DFT results

In the lab, bulk CuBr (γ, cubic, F-43m) shows a band gap of 3.08 eV (direct, at low temperature).
Task: estimate the HSE06 result for the (110) face of gamma-copper monobromide (10.1 Å thick layer).
Answer: calculated band gap 2.52 eV